Calculated properties

DFT-PBEsol gives InAlN2 (Pmn21) (on the lattice of GaAlN2) a lowest Γ-point phonon frequency excluding acoustic modes (imaginary reported as negative) of 85.21 cm^-1.
PET-OMat-S (machine-learned potential) gives Ti3Pd4NiSi8 (Pm, #6) an atomic volume of 15 Å³/atom.
rev-vdW-DF2 gives CrPtSe4 (P-3m1, #164) an atomic volume of 20 Å³/atom.
DFT (r2SCAN) predicts that BaSi6N8 (Imm2, #44) (+5.4% [001]/[010] shear strain) has a calculated band gap of 3.8 eV.